DFT results

1. C8H16F4O2Te [P-1]: r²SCAN + SOC hole-band spin splitting 0.00 meV, spin-splitting parameter α of the valence band 0.00 eV Å, spin splitting of the conduction band 0.00 meV, spin-splitting coefficient α_CB 0.00 eV Å
2. LaNiCu [P-6m2]: r²SCAN shortest Ni–Cu bond length 2.41 Å, shortest La–Cu bond length 3.11 Å
3. La₂Pt₃AuGe₄ [P4̄m2]: r²SCAN B_0 129 GPa
4. Mo5Ge3C [P63/mcm]: r²SCAN absorptive part of the interband relative permittivity at 0.5 eV 104, absorptive part of the interband relative permittivity at 0.75 eV 59, absorptive part of the interband relative permittivity at 1 eV 40, absorptive part of the interband relative permittivity at 1.25 eV 36, absorptive part of the interband relative permittivity at 1.5 eV 30, absorptive part of the interband relative permittivity at 2 eV 20
5. La2Ir12P7 [P-6]: r²SCAN formation enthalpy -0.68 eV atom⁻¹
6. ZrTi₄In₃ [P4/mmm]: r²SCAN elastic stiffness constant C11 133 GPa, elastic stiffness constant C12 108 GPa, elastic stiffness constant C13 63.0 GPa, elastic stiffness constant C33 144 GPa, elastic stiffness constant C44 61.3 GPa, elastic stiffness constant C66 93.8 GPa
7. Cs2ReOCl5 [I4mm]: r²SCAN + SOC hole-band spin splitting 0.00 meV, spin splitting of the conduction band 0.00 meV
8. NiAlP [F-43m]: r²SCAN absorptive part of the interband relative permittivity at 3 eV 20, absorptive part of the interband relative permittivity at 5 eV 9.6